Crystal; Case; Functional; Remark; Result
am-InGaZnO4; "In atom (bonded to 5 O; to 6 O without the defect; 2.37 Å from the defect) at an O vacancy (charge +2; the missing O was bonded to 2 In and 2 Zn; nearest metals Zn at 2.2 Å, In at 2.3 Å, In at 2.4 Å, Zn at 2.5 Å and Zn at 3.4 Å)"; HSE06 on r2SCAN geometries; "such values missed their lab check, which had only other elements; a learned potential made the glass"; quadrupole coupling C_Q of ¹¹⁵In -173 MHz
a-In–Ga–Zn–O with cation ratio In:Ga:Zn = 2:2:1; In atom (bonded to 6 O at 2.05 to 2.55 Å), non-defective cell, melt-quench realization 3; r2SCAN with semicore states; "such values missed their lab check, which had only other elements; a learned potential made the glass"; quadrupole coupling C_Q of ¹¹⁵In -284 MHz
amorphous In2O3; "In atom (bonded to 4 O; to 5 O without the defect; 2.64 Å from the defect) at an O vacancy (charge +2; the missing O was bonded to 3 In; nearest metals In at 2.2 Å, In at 2.6 Å, In at 2.7 Å, In at 3.4 Å and In at 3.7 Å)"; r²SCAN; "such values missed their lab check, which had only other elements; a learned potential made the glass; includes a lasting rearrangement of the glass"; "quadrupole coupling C_Q of ¹¹⁵In 329 MHz; field-gradient asymmetry η 0.39"
a-In–Ga–Zn–O with cation ratio In:Ga:Zn = 4:2:3; In atom (bonded to 5 O at 2.03 to 2.31 Å), non-defective cell, melt-quench realization 4; r²SCAN; "such values missed their lab check, which had only other elements; a learned potential made the glass"; "quadrupole coupling C_Q of ¹¹⁵In 237 MHz; field-gradient asymmetry η 0.83"
a-In–Ga–Zn–O with cation ratio In:Ga:Zn = 2:1:1; "In atom (bonded to 5 O and 1 H; to 5 O without the defect; 2.28 Å from the defect) at an O vacancy holding two H (charge 0; as two H on metals; the missing O was bonded to 3 In and 1 Zn; nearest metals In at 2.0 Å, In at 2.2 Å, In at 2.3 Å, Zn at 3.1 Å and Ga at 3.6 Å)"; LAK on r2SCAN geometries; "such values missed their lab check, which had only other elements; a learned potential made the glass"; quadrupole coupling C_Q of ¹¹⁵In 216 MHz